DFT results

1. tetragonal Cu$_{2}$Pt (001) (I4$_{1}$/amd), 5.6 Å thin film: PBEsol work function Φ 5.42 eV
2. monoclinic C$_{6}$CrTa$_{3}$Ti$_{2}$ (C2/m), neutral $\mathrm{V_{Ta}}$ center (site 1 of 2), periodic cell with 24 atoms: PBEsol average outward relaxation of the first-neighbor shell around the defect 0.042 Å, largest displacement magnitude among host-lattice atoms 0.193 Å